Simulation summary

PBE+D3(BJ) run on Nb1 S8 W3 (space group Pmm2, no. 25), -0.5% (010) biaxial strain (remark: doubtful) finished: density of states within about 0.4 eV of the Fermi level = 0.232 states/eV per atom
DFT-PBEsol run on Hf2 O8 Si1 Ta1 (space group P-4m2, no. 115), at p = 1.5 GPa finished: density of states within about 0.4 eV of the Fermi level = 0.209 states/eV per atom
DFT-PBEsol run on Ga1 Mo4 Te8 (space group F-43m, no. 216) (remark: doubtful: the average over energy may be far from the value at the Fermi level itself, and can even change the other way) finished: density of states within about 0.4 eV of the Fermi level = 0.394 states/eV per atom, spin polarisation near the Fermi level = -20.00 %
DFT (LDA) run on Al4 In2 N3 Sb3 (space group P3m1, no. 156), at p = 4 GPa finished: density of states within about 0.4 eV of the Fermi level = 0.264 states/eV per atom
DFT-r2SCAN run on Ag3 Al4 Cu3 La2 (space group Amm2, no. 38), uniaxial strain ε = -1.6% along [010] finished: density of states within about 0.4 eV of the Fermi level = 0.418 states/eV per atom, energy relative to the unstrained cell = 1.609 meV/atom, uniaxial stress, positive in tension = -1.916 GPa
DFT-PBEsol run on La5Sn3 (space group P63/mcm), +2% biaxial strain in the (10-10) plane finished: density of states within about 0.4 eV of the Fermi level = 1.118 states/eV per atom, energy relative to the unstrained cell = 6.053 meV/atom, mean in-plane stress, positive in tension = 1.566 GPa
PBE+D3(BJ) run on Sn1 Te8 Ti1 Zr2 (space group P2/m, no. 10), uniaxial strain ε = +1% along [100] finished: density of states within about 0.4 eV of the Fermi level = 0.429 states/eV per atom, energy relative to the unstrained cell = 0.181 meV/atom, uniaxial stress, positive in tension = 0.428 GPa
rSCAN run on Mo1 S8 V1 W2 (space group Pmm2, no. 25) finished: density of states within about 0.4 eV of the Fermi level = 0.222 states/eV per atom
DFT-r2SCAN run on HfTaN2 (space group Amm2), +2% uniaxial strain along [001] finished: density of states within about 0.4 eV of the Fermi level = 0.305 states/eV per atom, energy relative to the unstrained cell = 6.840 meV/atom, uniaxial stress, positive in tension = 9.813 GPa
DFT-PBE run on La3 Ni4 Si4 (space group Immm, no. 71) finished: density of states within about 0.4 eV of the Fermi level = 0.785 states/eV per atom
DFT-r2SCAN run on Mo6 S8 Sb1 (space group R-3, no. 148), +3% (0001) biaxial strain finished: density of states within about 0.4 eV of the Fermi level = 0.418 states/eV per atom, energy relative to the unstrained cell = 12.62 meV/atom, mean in-plane stress, positive in tension = 3.381 GPa
r2SCAN+rVV10 run on α-Ga finished: density of states within about 0.4 eV of the Fermi level = 0.176 states/eV per atom
DFT-r2SCAN run on W2TiVO8 (space group Immm), -2.4% biaxial strain in the (001) plane (remark: not the ground state) finished: density of states within about 0.4 eV of the Fermi level = 0.283 states/eV per atom, spin polarisation near the Fermi level = 40.27 %, largest spin moment on one atom = 1.433 μB
PBE+D3(BJ) run on Mo3ReS7Se (space group P3m1), +1% biaxial strain in the (0001) plane (remark: doubtful) finished: density of states within about 0.4 eV of the Fermi level = 0.274 states/eV per atom, spin polarisation near the Fermi level = 18.18 %
WC run on C1 Mo3 (space group Pnma, no. 62) finished: density of states within about 0.4 eV of the Fermi level = 0.599 states/eV per atom
DFT-r2SCAN run on Nb1 O8 Si2 Zr1 (space group Amm2, no. 38), at p = 1.5 GPa (remark: doubtful) finished: density of states within about 0.4 eV of the Fermi level = 0.323 states/eV per atom
DFT (LDA) run on Ni (space group Fm-3m), spins alternating (111) planes (remark: doubtful) finished: density of states within about 0.4 eV of the Fermi level = 2.049 states/eV per atom
DFT-PBE run on C6 Cr2 Nb1 Ta3 (space group P3, no. 143) finished: density of states within about 0.4 eV of the Fermi level = 0.472 states/eV per atom
DFT-PBE run on Mo2 O7 Pb3 (space group I4/mmm, no. 139) finished: density of states within about 0.4 eV of the Fermi level = 0.425 states/eV per atom
DFT-r2SCAN run on 312 MAX phase Ti3C2Ge finished: density of states within about 0.4 eV of the Fermi level = 0.297 states/eV per atom
DFT-PBE run on As4 Ba3 I4 P2 (space group P3m1, no. 156) finished: density of states within about 0.4 eV of the Fermi level = 0.642 states/eV per atom
rev-vdW-DF2 run on SbB7N8 (space group Amm2), on the lattice of AlB7N8 (remark: doubtful) finished: density of states within about 0.4 eV of the Fermi level = 0.205 states/eV per atom
r2SCAN+D3(BJ) run on I1 P1 Ta1 (space group P-6m2, no. 187), ordered P-6m2 structure with 5% unlike-atom pairs finished: density of states within about 0.4 eV of the Fermi level = 0.512 states/eV per atom, energy relative to the P-6m2 order with 30% unlike pairs = -67.97 meV/atom
LAK run on Ti2VCN2 (space group C2/m), -1.5% biaxial strain in the (100) plane finished: density of states within about 0.4 eV of the Fermi level = 0.395 states/eV per atom